- Hf₂SSe₃, neutral missing Se atom (v_Se) (site 2 of 3) in a sheet, 36 atoms per supercell, pure elements as reference: r2SCAN (remark: doubtful) defect formation energy 3.69 eV
- Zr₈C₃N₅ (space group Cm): LDA density of states N(E) averaged over approximately EF ± 0.4 eV 0.263 states/eV per atom
- NaRhS₂ (space group P3̄m1): HSE12s elastic stiffness coefficient c44 30.55 GPa, VRH Poisson's ratio 0.269, speed of sound (longitudinal, polycrystalline) 5.475 km/s, polycrystalline transverse sound velocity 3.080 km/s, ΘD (elastic) 392.2 K
- TiCo2NiSi2 (space group P21/m), (010) surface, 7.3 Å film: PBEsol surface formation energy 2.63 J/m^2